Computed values

AgCeBaSe₃ (space group Cmcm, #63); r2SCAN+rVV10 shifted to the HSE06 gap; calculated onset energy in excess of the band gap E_g: 0.48 eV; direct absorption onset at α = 10 μm⁻¹: 4.32 eV; α_direct at λ = 589 nm: 0.00 per μm; ideal solar cell efficiency for a 0.5 μm thick absorber with direct absorption only: 3.6 %